We ran ωB97X-D3(BJ) on the gas-phase protolysis MnCp2 + HCOOH → Mn(HCOO)Cp + CpH (remark: a ground state's spin is unsure) and found that its activation entropy at 298 K and 1 bar (from separated reactants, sextet path) is -163.8 J/(mol K) and its zero-point contribution to the activation enthalpy (from separated reactants, sextet path) is -10.6 kJ/mol.
When the gas-phase ligand exchange MoO2(acac)2 + Al(CH3)3 → MoO2(acac)(CH3) + Al(acac)(CH3)2 (acac: acetylacetonate) is calculated with ωB97X-D3(BJ), the activation entropy at 298 K and 1 bar relative to the separated reactants on the singlet surface is -211.9 J/(mol K) and the zero-point energy correction to the activation enthalpy from separated reactants (singlet pathway) is 8.6 kJ mol⁻¹.
When the gas-phase protolysis SiH(N(CH3)2)3 + CH3SH → SiH(N(CH3)2)2(SCH3) + HN(CH3)2 is calculated with ωB97X-D3(BJ), the activation entropy at 298 K and 1 bar relative to the separated reactants on the singlet surface is -189.5 J/(mol K) and the zero-point energy correction to the activation enthalpy from separated reactants (singlet pathway) is 13.2 kJ mol⁻¹.
When the gas-phase oxidative addition of CH₃OH to IrCl₃ to form IrH(CH₃O)Cl₃ is calculated with ωB97X-D3(BJ), the ΔS‡ for the triplet channel referenced to the isolated reactants (T = 298 K, p = 1 bar) is -169.0 J/(mol K) and the ΔE$_{ZPE}$ (triplet TS minus separated reactants) is -7.3 kJ mol⁻¹.
When the gas-phase protolysis NiCp2 + CH3SH → Ni(CH3S)Cp + CpH is calculated with ωB97X-D3(BJ), the ΔS‡ for the triplet channel referenced to the isolated reactants (T = 298 K, p = 1 bar) is -146.2 J/(mol K) and the ΔE$_{ZPE}$ (triplet TS minus separated reactants) is -5.0 kJ mol⁻¹.
We ran ωB97X-D3(BJ) (ωB97X-V for some structures) on WHBr$_4$ + SiH$_4$ → WH$_2$Br$_3$ + SiH$_3$Br (gas-phase ligand exchange) and found that its ΔS‡ (298 K, 1 bar, doublet path, vs. separated reactants) is -152.1 J/(mol K) and its zero-point energy of the doublet transition state relative to the separated reactants is 5.9 kJ mol⁻¹.
When the homogeneous gas-phase step Sc(N(CH$_3$)$_2$)3 + OH ⟶ H$_2$O + Sc(CH$_3$NCH$_2$)(N(CH$_3$)$_2$)2 is calculated with ωB97X-D3(BJ), the ΔS‡ (298 K, 1 bar, doublet path, vs. separated reactants) is -134.6 J/(mol K) and the zero-point energy of the doublet transition state relative to the separated reactants is -3.7 kJ mol⁻¹.
We ran ωB97X-D3(BJ) on the gas-phase silylation NiCl2 + Si2Cl6 → Ni(SiCl3)Cl + SiCl4 and found that its ΔS‡ for the triplet channel referenced to the isolated reactants (T = 298 K, p = 1 bar) is -168.5 J/(mol K) and its ΔE$_{ZPE}$ (triplet TS minus separated reactants) is 2.3 kJ mol⁻¹.
We ran ωB97X-D3(BJ) on SiH$_2$ClCH$_3$ + BH$_3$ → SiH$_3$Cl + BH$_2$CH$_3$ (gas-phase ligand exchange) and found that its activation entropy at 298 K and 1 bar relative to the separated reactants on the singlet surface is -158.2 J/(mol K) and its zero-point energy correction to the activation enthalpy from separated reactants (singlet pathway) is 19.3 kJ mol⁻¹.
When W(CH$_3$)$_6$ + Si$_2$H$_6$ → WH(CH$_3$)$_5$ + CH$_3$SiH$_2$SiH$_3$ (gas-phase ligand exchange) is calculated with ωB97X-D3(BJ), the activation entropy at 298 K and 1 bar relative to the separated reactants on the singlet surface is -198.1 J/(mol K) and the zero-point energy correction to the activation enthalpy from separated reactants (singlet pathway) is 16.8 kJ mol⁻¹.
When the gas-phase reaction WO(OH)₂Cl₂ + H₂O → WO(OH)₃Cl + HCl is calculated with ωB97X-D3(BJ), the activation entropy at 298 K and 1 bar relative to the separated reactants on the singlet surface is -156.7 J/(mol K) and the zero-point energy correction to the activation enthalpy from separated reactants (singlet pathway) is -1.9 kJ mol⁻¹.
When the gas-phase oxidative addition Pt(CH3)2(cod) + HF → PtH(CH3)2(cod)F (cod: 1,5-cyclooctadiene) is calculated with ωB97X-D3(BJ), the activation entropy at 298 K and 1 bar relative to the separated reactants on the singlet surface is -123.2 J/(mol K) and the zero-point energy correction to the activation enthalpy from separated reactants (singlet pathway) is -1.5 kJ mol⁻¹.